* iridium monoboride (IrB) (Cmcm): MS2 density of states within about 0.2 eV of the Fermi level 0.119 states/eV per atom
* Tl4CsH5 (R-3m): LDA density of states within about 0.2 eV of the Fermi level 0.148 states/eV per atom
* RbRuS2 (C2/c), at 6 GPa: r²SCAN (remark: doubtful: the average over energy may be far from the value at the Fermi level itself, and can even change the other way) density of states within about 0.2 eV of the Fermi level 0.528 states/eV per atom
* Ta2W6NbCo (Amm2): PBEsol density of states within about 0.2 eV of the Fermi level 0.588 states/eV per atom, spin polarisation near the Fermi level 8.89 %, largest spin moment on one atom 1.396 μB
* Sc4ZrFe5 (P4/mmm), at 6 GPa: r²SCAN (remark: doubtful: the run may have ended in a false, metastable or unconverged electronic or spin state) density of states within about 0.2 eV of the Fermi level 0.752 states/eV per atom, spin polarisation near the Fermi level -48.53 %, largest spin moment on one atom 2.316 μB
* Ru2Co5Ni (I4/mmm): LDA density of states within about 0.2 eV of the Fermi level 1.492 states/eV per atom, spin polarisation near the Fermi level 4.27 %, largest spin moment on one atom 0.793 μB, magnetocrystalline anisotropy (positive for an easy axis) 0.009 meV/atom, magnetocrystalline anisotropy per volume (positive for an easy axis) 0.131 MJ/m³, orbital moment of the most magnetic element 0.032 μB
* Nb2VS2Se4 (P3m1): rev-vdW-DF2 density of states within about 0.2 eV of the Fermi level 0.830 states/eV per atom, spin polarisation near the Fermi level -16.84 %, largest spin moment on one atom 0.708 μB
* BaAg2AlSe4 (I-42m), on the lattice of BaAg2InSe4: r2SCAN+SOC density of states within about 0.2 eV of the Fermi level 0.396 states/eV per atom